DFT results

- HfSnGe3SiN8 (space group Pm, #6): PET-OMat-S (machine-learned potential) average volume per atom 13.7 Å³/atom